DFT results

At the r2SCAN on HSE06 geometries level, a Ca–Ga defect pair (Ca(Al)–Ga(Al)) in alpha-Al2O3 (charge 0, spin 1/2, about C1 symmetry, nucleus: Ga with 5 O at 1.84 to 2.10 Å, part of the defect, 2.3 Å from the atom with the most spin) shows a ⁶⁹Ga nuclear quadrupole coupling eQV_zz/h of 22.6 MHz and a ∫(ρ↑ − ρ↓) dV over the atom's Voronoi cell of -0.005 electrons.

At the RPBE//r2SCAN+rVV10 level, the etch step (*Ge)2(*SiF)GeF + HF(g) → (*Ge)2GeF2 + *SiHF (HF breaking the Ge-Si dimer bond) on F-terminated Si0.5Ge0.5(100)-(2×1) surface with one F per dimer atom (surface unit cell of 1.22 nm²) (remark: not checked against measurements; one random arrangement of the alloy) shows a ΔE_ads before reaction (negative if bound) of -0.13 eV.

According to r2SCAN meta-GGA, an O atom (bonded to 2 In and 3 Zn; to 1 In and 3 Zn without the defect; 3.27 Å from the defect) at an O vacancy (charge +2; the missing O was bonded to 1 In and 2 Zn; nearest metals Zn at 2.2 Å, In at 2.2 Å, Zn at 2.2 Å, Zn at 2.5 Å and Zn at 2.8 Å) in a-InZnO (In:Zn = 1:3) (remark: such values missed their lab check; a learned potential made the glass; the sign means little, as η is near 1) has an electric quadrupole coupling constant C_Q of the O-17 nucleus of -2.16 MHz and an asymmetry parameter η of the electric field gradient tensor of 0.90.

At the PBEsol ΔSCF on HSE06 geometries level, an O atom (bonded to 1 Si at 1.62 Å and 2 Hf at 2.08 to 2.52 Å; 2.8 Å from the defect's centre; 0.2 Å into the monoclinic HfO2 from the interface) at an O vacancy (charge -1; spin moment 1 μB; 0.6 Å into the amorphous SiO2 from the interface) in a stack of monoclinic-phase (001) HfO2 on top of a-SiO2 (remark: atoms' shifts narrowly missed their lab check; one small model of the interface; the mean of any spin-split line) shows a shift in the oxygen 1s binding energy from its average in the interior of the monoclinic HfO2 in the structure without the defect of 0.00 eV.

At the rev-vdW-DF2 level, SiH(CH3)3 adsorbed on the Ir(111) surface with 3.1 preadsorbed acetylacetonate ligands per nm² (1.61 nm² cell, acac: acetylacetonate) (remark: the layer has a lower arrangement that the search missed; the search may have missed a lower arrangement of the layer) shows a sum of net atomic Bader charges over the adsorbate of 0.00 e, an adsorption-induced work function shift Δφ of 0.15 eV and a top harmonic vibrational frequency of the adsorbed species of 3017 cm⁻¹.

According to optB86b-vdW on r2SCAN geometries, Y replacing Pt in Pt-Al compound PtAl2 in Fm-3m (remark: not checked against measurements) has a defect formation energy of dissolved Y, chemical potentials fixed by bulk Y and bulk Pt of 3.31 eV.

At the HSE06 on r2SCAN+rVV10 geometries level, a SnS2 monolayer on a polar single-layer CuGaP2Se6 substrate (√3×√3-on-1×1 heterostructure, rotation angle θ = 30°, misfit strain in the polar layer, which is polarized toward the SnS2 on its Cu-containing side) (remark: not checked against measurements) shows a theoretical bandgap energy of 1.2 eV.

According to LAK on r2SCAN geometries, an In atom (bonded to 6 O; 3.64 Å from the defect) at an O vacancy with one H 3.9 Å away (charge -1; as H on metal; the missing O was bonded to 1 In, 2 Ga and 1 Zn; the metals nearest to the vacant site are Zn at 1.5 Å, Ga at 1.8 Å, Ga at 2.1 Å, Zn at 2.6 Å and In at 3.6 Å) in amorphous InGaZnO_x (In/Ga/Zn molar ratio 2/3/1) (remark: such values missed their lab check, which had only other elements; a learned potential made the glass; metals trap two of the electrons, and in HSE06 such forms are almost never as stable as charge +1) has a ¹¹⁵In C_Q of -162 MHz.

According to r2SCAN meta-GGA, a Zn atom (bonded to 4 O; 3.80 Å from the defect) at an O vacancy holding one H (charge +1; as H on metal; the missing O was bonded to 3 In; nearest metals In at 1.9 Å, In at 2.0 Å, In at 2.1 Å, Zn at 3.5 Å and In at 3.5 Å) in a-InZnO (In:Zn = 5:1) (remark: such values missed their lab check; a learned potential made the glass) has a ⁶⁷Zn C_Q of 14.8 MHz and an asymmetry parameter η of the electric field gradient tensor of 0.24.

According to HSE06 ΔSCF, an N atom (bonded to 2 Si at 1.72 to 1.76 Å and 1 Ga at 1.97 Å; 0.0 Å from the defect's centre; 1.3 Å into the amorphous Si3N4 from the interface at the metal face (0001) of Al0.25Ga0.75N) at an N dangling bond (backed by two Si and one Ga) (charge +1; 1.3 Å into the amorphous Si3N4 from the interface at the metal face (0001) of Al0.25Ga0.75N) in a stack of Si3N4/Al0.25Ga0.75N structure with polar interfaces (remark: atoms' shifts narrowly missed their lab check; one small model of the interface; includes a wider rearrangement of the stack; includes this model's interface dipole) has an E_B(N 1s) − ⟨E_B⟩(N 1s inside defect-free Al0.25Ga0.75N) of 0.35 eV.

According to HSE06 hybrid DFT, a Si–vacancy defect pair (Si(Al)–V(Al)) in zincblende AlAs in F-43m (ground-state configuration in each charge state) (remark: not checked against measurements) has a formation energy change ΔE_form at the VBM for defect charge -2 and a -1.5% hydrostatic change in cell volume of -126 meV, a formation energy change ΔE_form at the VBM for defect charge -2 and a +1.5% hydrostatic change in cell volume of 104 meV, a change in defect formation energy at -2% biaxial strain in the (001) plane, most favorable orientation, charge state -2, Fermi level at the VBM of -356 meV, a change in defect formation energy at +2% biaxial strain in the (001) plane, most favorable orientation, charge state -2, Fermi level at the VBM of -158 meV, an E_form(ε = -1%) − E_form(ε = 0), uniaxial σ ∥ [110], q = -2, E_F = E_V, lowest-energy orientation of -170 meV and an E_form(ε = +1%) − E_form(ε = 0), uniaxial σ ∥ [110], q = -2, E_F = E_V, lowest-energy orientation of -39 meV.

At the DD-PBE0 on r2SCAN geometries level, an extra Ir atom in silicon-rich hydrogenated amorphous silicon nitride (SiN:H) with 13% H (Fermi level at mid-gap) (remark: not checked against measurements; the glass is a bond-switching model; no lower charge was tried) shows an energetically favoured charge state of -1 e.

According to r2SCAN ΔSCF on r2SCAN+rVV10 geometries, a surface Ti atom (bonded to 6 O; 1.4 Å below the adsorbate-free surface's top heavy atom) beside intact adsorbed Si(nPr)(OMe)3 on hydroxylated (001) surface of anatase TiO2 with 4.7 terminal OH groups per nm² (at a coverage of 0.78/nm²) (remark: its lab check passed, but had no case like this; the real surface's full reconstruction is left out; its calibration, in a metal, may not carry over; less sure for a transition metal in a compound) has a BE(Ti 2p3/2) relative to E_vac of the surface prior to adsorption (single-line experimental calibration) of 463.32 eV.

At the r2SCAN+rVV10 level, the reaction OH* + phenol → OPh* + H2O (surface group's replacement) on hydroxylated hexagonal La2O3(0001) surface with 10.0 OH/nm² (surface cell area 1.20 nm²) (remark: not checked against measurements; a barrierless path may exist; a higher saddle may lie on the way; the product isn't quite the equation's; the saddle covers only a later part of the step) shows a ΔE‡ (from an intermediate) of 0.03 eV, an energy of the transition state above the separated reactants of -1.21 eV and an overall activation energy, largest rise from any state to a later one, with desorption included of 0.71 eV.

According to rev-vdW-DF2, O3 adsorbed on Ru(10-15) precovered with 1.8 PhEt per nm² (1.69 nm² cell, PhEt: ethylbenzene) (remark: this method missed its lab check on clean surfaces; includes a transfer of charge that depends on the cell, and is probably overstated; an adsorbed state may be short-lived; only a state on top of the layer, and a chemisorbed one may have been missed; it may split as it lands) has an energy of adsorption (negative = exothermic) of -1.09 eV.

According to RPBE//rev-vdW-DF2, Al(C2H5)2Cl* on Al/Cu-terminated η2-CuAl(001), Miller indices in the b < c < a setting (remark: the same calculation in rev-vdW-DF2 missed its lab check) has an energy of adsorption (negative = exothermic) of -0.71 eV and an energy of formation from Al(s), CH4(g), HCl(g) and H2(g) of 1.43 eV.